Computed values

When a two-dimensional structure of trigonal IrTe2 (2 layers thick) is calculated with LDA, the N(E) within ~0.2 eV of EF is 0.696 states/eV per atom. When the (001) surface of PdSi (P213) (9.8 Å film) is calculated with PBE, the N(E) within ~0.2 eV of EF is 0.379 states/eV per atom. We ran WC on the (100) surface of orthorhombic ordered MoAs0.5P0.5 (Pmn21, No. 31) (d_slab = 8.2 Å) and found that its N(E) within ~0.2 eV of EF is 0.762 states/eV per atom. We ran PBE+D3(BJ) on a sheet of TaSe2 (P63/mmc) (2 layers) and found that its N(E) within ~0.2 eV of EF is 0.803 states/eV per atom. We ran PBEsol on NaBi (P4/mmm) and found that its N(E) within ~0.2 eV of EF is 0.383 states/eV per atom and its Fermi velocity averaged over the Fermi surface is 10.10 10⁵ m/s. When the (111) surface of L12 Ni3Fe (d_slab = 6.0 Å) is calculated with PBEsol, the N(E) within ~0.2 eV of EF is 0.913 states/eV per atom, the spin polarization near EF is -65.90 % and the highest spin moment of any atom is 2.953 μB. When monoclinic TaMoSe4 (Cm, No. 8) is calculated with r2SCAN, the N(E) within ~0.2 eV of EF is 0.504 states/eV per atom. When a (0001) film of Bi (about 8 Å thick, with In for the outermost Bi) is calculated with PBE, the N(E) within ~0.2 eV of EF is 0.833 states/eV per atom. We ran PBE on the (100) surface of MnP-type NiSi (d_slab = 7.8 Å) and found that its N(E) within ~0.2 eV of EF is 0.557 states/eV per atom. When the (0001) surface of FeCo2 (P-3m1) (18.5 Å film) is calculated with PBE, the N(E) within ~0.2 eV of EF is 1.191 states/eV per atom, the spin polarization near EF is -69.66 % and the highest spin moment of any atom is 2.488 μB. When a two-dimensional structure of rhombohedral YCl (R-3m, No. 166) (2 layers thick) is calculated with vdW-DF-C09, the N(E) within ~0.2 eV of EF is 1.602 states/eV per atom. When a (10-10) thin film of TaMo3N4 (~7 Å thick, outermost N replaced by C) is calculated with LDA, the N(E) within ~0.2 eV of EF is 0.520 states/eV per atom.